Calculated properties

According to r2SCAN on r2SCAN+rVV10 geometries, a free-standing (101) slab of monoclinic (P21/c) ZrO₂ with 8 cation layers (with 2 H2O taken up on each face per 42 Å² cell) (remark: not checked against measurements; sensitive to the arrangement of H) has a magnitude of the vacuum potential step across the slab of 0.00 eV.
According to r²SCAN, Pd at the Σ5 (310)[001] symmetric tilt grain boundary in fcc Ir (one solute atom per 0.94 nm²) (remark: not checked against measurements) has an E_seg^FS (substitutional site in bulk Ir → most stable site on either fracture surface, negative = bound) of -1.30 eV.
According to r²SCAN, the Ga_Si-Oᵢ complex in 4H-SiC in P6₃mc (in its lowest form at each charge) (remark: the pair may not be bound; not checked against measurements) has a lowest eigenvalue of the elastic dipole tensor in charge state -1, with the Fermi level at the VBM (positive for lattice expansion) of 12.0 eV, a middle principal elastic dipole moment at charge -1, Fermi level at VBM (sign convention: positive expands the crystal) of 12.7 eV and a largest principal elastic dipole component, q = -1, Fermi level referenced to and set at the VBM (positive sign for lattice dilation) of 37.7 eV.
At the harmonic transition-state theory on r2SCAN+rVV10//rev-vdW-DF2 level, bond scission in MoCl₄* giving MoCl₃* + Cl* on Si-terminated tetragonal MoSi₂(112) after adsorption of an additional 16.9 Si atoms nm⁻² (1.24 nm² cell) (remark: the same calculation in rev-vdW-DF2 missed its lab check on clean surfaces' barriers; the layer has a lower arrangement that the search missed; the surface itself rearranges; counts from the reactant's rearranged layer; the barrier may be too low, as DFT didn't follow the whole path; may be too fast, as any rise to the separated fragments isn't counted) shows a reactive sticking coefficient at 300 °C (log10) of 0.0.
At the r2SCAN on r2SCAN+rVV10 geometries level, a surface O atom (bonded to H and 2 Hf; donating an H bond to O; level with the adsorbate-free surface's top heavy atom) beside reacted iPrOH (split into C3H7O (on Hf) and H (on O)) on clean (001) face of HfO₂ in the monoclinic phase (coverage 0.95 per nm²) (remark: the surface is metastable, as it has a lower form; other products may be lower) shows a net Bader charge of the oxygen atom in the ground state of -1.33 e and a Bader charge of O with the core hole (hole charge included) of -0.81 e.
At the r2SCAN+rVV10 level, a parallel bilayer of GaSe-type AlSe on HfSe2 in AbC CaaC stacking (sites lettered from the bottom, anions in capitals, strained to a common lattice) (remark: not checked against measurements) shows an energy relative to AbC AbbA stacking of 70.31 meV per unit cell, an interlayer separation measured between the facing planes of atoms of 3.853 Å and a dipole potential step (upper vacuum relative to lower vacuum) of 104.3 mV.
According to r2SCAN+rVV10, an isolated Pb adatom on a 1T-SnS₂ monolayer (remark: this method missed its lab check on barriers; may depend on the cell and k-mesh) has an activation energy for adatom hopping along the easiest direction of 0.273 eV.
At the r²SCAN level, Kᵢ in HfZrO₄ in P2₁ (an ordered alloy) shows a Bader charge of the K atom in charge state +1 of 0.71 e.
At the TASK level, O_i point defect near the interface of a-Al₂O₃ on a-InGa₃Zn₂O₈ (0.2 Å into the amorphous InGa3Zn2O8 from interface 1, bonded to 1 O at charge +2, bonded to 2 Ga + 2 Zn at charge -2) (remark: one site in one model; the glass itself may hold the carrier; includes a wider rearrangement of the stack; the same calculation in HSE06 missed its lab check) shows a +2/+1 trap level above the valence band edge of amorphous InGa₃Zn₂O₈ of 0.34 eV.
At the r2SCAN+rVV10//rev-vdW-DF2 level, NH₃* → NH₂* + H* on Rh(111) precovered with 3.0 PF₃/nm² (1.01 nm² cell) (remark: not checked against measurements; the slab's lower magnetic state isn't used) shows an energy change of the surface reaction, each species adsorbed on its own of 0.13 eV.
According to r2SCAN-D4//ωB97X-D3(BJ), the gas-phase dissociative electron attachment e⁻ + IrCp(vtms)(CO) → Ir(vtms)(CO) + Cp⁻ (vtms: vinyltrimethylsilane) (remark: not checked against measurements) has a 0 K thermochemical threshold energy of 2.23 eV.
At the all-electron r2SCAN ΔSCF on r2SCAN+rVV10 geometries level, a C atom (bonded to 3 H and C; one of 2 alike) of gaseous ethane (C2H6) (isolated molecule) shows an EB(C 1s) − EB(C 1s of C bonded to 4 H in gas-phase CH₄) of -0.12 eV.
At the r²SCAN level, a Ga atom (bonded to 4 O; 2.59 Å from the defect) at interstitial H (charge +1; as a hydroxyl; nearest metals Ga at 2.3 Å, In at 2.4 Å, Ga at 2.6 Å, In at 3.0 Å and In at 3.4 Å) in amorphous In-Ga oxide (In:Ga = 2:1) (remark: not checked against measurements; a learned potential made the glass; without the cell's charged background, about 0.2 eV higher per unit of positive charge; with the core hole its sign may differ) shows an initial-state Ga 1s core-level binding energy shift relative to the Ga average in the defect-free film of -0.14 eV and a Ga 1s binding energy shift in the initial-state approximation, relative to the same atom without the defect of -0.03 eV.
According to HSE06, the As_Ge-V_Ge complex in Ge (at the measured lattice, charge -2, spin 1/2, about Cs symmetry, nucleus: As with 3 Ge at 2.47 to 2.48 Å, part of the defect, 3.52 Å from the atom with the most spin) (remark: probably depends on the cell's size; sensitive to the k-mesh; the isotropic part lacks core polarization; in a test radical the isotropic part was over 25% off the all-electron value) has a Fermi contact hyperfine constant of ⁷⁵As of -11.2 MHz and a ⁷⁵As anisotropic hyperfine constant b (A∥ = a + 2b) of 0.43 MHz.
According to PBEsol, AlAs in F4̄3m (under a constant hydrostatic tension of 2 GPa, in tension along [111], other stresses relaxed, stress and strain counted from the hydrostatic state) has a true stress at 1% elongation of 1.18 GPa, a true stress at 2.5% elongation of 2.90 GPa, a true stress at 5% elongation of 5.61 GPa, a true stress at 7.5% elongation of 8.00 GPa, a true stress at 10% elongation of 9.96 GPa and a true stress at 12.5% elongation of 11.4 GPa.
At the r2SCAN on HSE06 geometries level, the Mg_Si-S_O complex in alpha-quartz SiO₂ in P3₂21 (charge -1, spin 1/2, about C1 symmetry, nucleus: S with 1 Si at 2.08 Å and 1 Mg at 2.53 Å, part of the defect and with the most spin) shows a N↑ − N↓ in the atom's Voronoi cell of 0.741 electrons.
At the rev-vdW-DF2//r2SCAN+rVV10 level, the reaction 1/2 N2(g) → N(surface) on N/W(110) with 10.6 N atoms nm⁻² adsorbed on the originally clean surface (0.85 nm² cell) (remark: r2SCAN+rVV10 missed its lab check; a rebuilt layer, which a real surface needn't reach) shows a coverage-averaged reaction energy, 0 → this coverage of -1.63 eV and an incremental reaction energy, averaged from 7.1 per nm² up to this coverage of -1.19 eV.
At the r²SCAN level, an O atom (bonded to 2 Ga and 1 Zn at 1.86 to 1.96 Å) in amorphous Ga-Zn-O with Ga:Zn = 1:1 (defect-free, quenched sample 5) (remark: such values missed their lab check; a learned potential made the glass; the sign means little, as η is near 1) shows a ¹⁷O NMR quadrupolar coupling parameter C_Q of 3.28 MHz and an asymmetry ηQ of the quadrupole coupling tensor of 0.93.
According to HSE06 on r2SCAN geometries, a Ga atom (bonded to 5 O at 1.82 to 2.01 Å) in a-In–Ga–Zn–O with cation ratio In:Ga:Zn = 1:2:1 (defect-free, quenched sample 8) (remark: such values missed their lab check; a learned potential made the glass) has a quadrupole interaction constant C_Q of the ⁷¹Ga nucleus of -19.2 MHz.
According to binary-encounter-Bethe (BEB) theory on Hartree-Fock orbitals with an ωB97M-V threshold, gaseous SbBr2(NH2) (name: amidodibromoantimony) (remark: this method missed its lab check) has a σ_max (total electron-impact ionization) of 14.4 Å².
According to r2SCAN + Kubo-Greenwood on PBEsol geometries, a random distribution of Ti on the Zr sublattice of ZrN in Fm3̄m (2.9 per 100 lattice sites, or 6% of the Zr sites, atoms at rest, averaged over directions) has a residual electrical resistivity of 1.3 μΩ cm and a ρ_res/c (c = defect concentration) of 0.45 μΩ cm per % of sites.
At the DD-RSH-CAM level, interstitial Si in 3R-MoS2 in R3m (remark: a lower state may be missing; this method missed its lab check) shows a (2+/0) transition level below the conduction band of 0.31 eV.
According to r2SCAN+rVV10, the reaction Ga (adatom) + As (top layer) → Ga (top layer) + As (adatom) (an adatom's exchange into the top layer) on clean Si(001)-(2×1) capped with a single atomic layer of As (2.36 nm² cell) (remark: not checked against measurements) has a reaction energy of 0.35 eV.
According to PBE0-D3(BJ)/SMD//B3LYP-D4, the aqueous cleavage of the Si-Si bond of SiF-Si across the dimer of a nine-atom cage cut from Si(100) and capped with H (a cluster model of silicon) by water (3 further explicit waters, in pure water, associative path) (remark: this method missed its lab check) has a largest free energy barrier at 25 °C measured from the reactants or any preceding minimum of 72.0 kJ/mol and a log10 of the Eyring rate constant per bond (s⁻¹) in pure water at 25 °C of 0.2.